Simulation summary

Compound & Space group & Case & Method & γ_surf [J m⁻²] \\
\hline
In₃GaO₆(111) surface & Ia3̄, no. 206 & - & DFT-r2SCAN & 0.96 \\
Y2O2(CO3) & C2/c & (11-1) surface & DFT-r2SCAN & 1.16 \\
Sr6Ga2O8(NH2)F & C2 & (110) surface & DFT-r2SCAN & 0.83 \\
Zn4Ti3Ge3O16 & P-1 & (10-2) surface & DFT-r2SCAN & 1.09 \\
NaLa7Ta7IO32 & P1 & (100) surface & DFT-r2SCAN & 0.85 \\
Ta₄WGe₃(411) surface & I4/mcm, no. 140 & - & DFT-r2SCAN & 2.21 \\
Sb₂TeSe₃(100) surface & P2₁/m, no. 11 & - & r2SCAN+rVV10 & 0.21 \\
orthorhombic disilver sulfate(113) surface & - & - & r2SCAN+rVV10 & 0.54 \\